First-principles data

Compound; Symmetry; Method; K/μ; Longitudinal acoustic velocity [km s⁻¹]; Sound velocity v_T (shear mode) [km s⁻¹]; Debye-averaged speed of sound [km s⁻¹]; Characteristic Debye temperature Θ [K]; Minimum lattice thermal conductivity [W/(m K)]
CaIn2S4; Imma; r2SCAN; 2.91; 5.03; 2.44; 2.74; 282; 0.66